zinc-blende InP (F-43m), C on P's site next to interstitial H, charge 0, C3v symmetry, local vibrational mode: the 4th highest of 4; DFT-r2SCAN; H→D isotope shift of the defect's harmonic vibrational frequency: -12.0 1/cm; harmonic isotopic frequency ratio ω_H/ω_D (D substituted for the H atom of the defect): 1.030; Δω_harm (¹²C→¹³C at defect C): -12.9 1/cm
amorphous In-Ga-Zn-O (In:Ga:Zn = 10:1:1), Ga atom (bonded to 4 O; 3.41 Å from the defect) at an O vacancy (charge 0; the missing O was bonded to 4 In; nearest metals In at 1.7 Å, In at 2.3 Å, In at 2.6 Å, In at 2.7 Å and Ga at 3.4 Å); DFT-r2SCAN (remark: such values missed their lab check; a learned potential made the glass; it may ionize in a larger cell); ⁷¹Ga quadrupolar coupling constant C_Q: 10.0 MHz; asymmetry parameter η of the electric field gradient tensor: 0.87